DFT results

Task: estimate the rev-vdW-DF2 result for the reaction Rh(hfac)(CO)2* → Rh(CO)2* + hfac* on Rh(111) precovered with 2.5 I per nm² (1.57 nm² cell, hfac: hexafluoroacetylacetonate) (remark: the barrier may be too high, as the path starts above the reactants' lowest state).
Answer: d(Rh–O) at the transition state for the bond being cleaved 2.87 Å, magnitude of the imaginary frequency at the transition state in the rigid-slab approximation 65 1/cm, net Bader charge of the adsorbate at the transition state -1.24 e and zero-point vibrational energy correction to the forward reaction barrier -0.03 eV